Calculated properties

Compound; System; Functional; Remark; Isotropic C-13 hyperfine coupling of the atom with the most spin (charge state -1) [MHz]
a regular C-C bond with added 2 H near the interface of SiO2 on the polar faces of 4H-SiC (model 4); 1.1 Å into the 4H-SiC from interface 1, the Si face, (0001), of 4H-SiC against SiO2; HSE06 hybrid DFT; "one site in one model; this method missed its lab check"; 77.7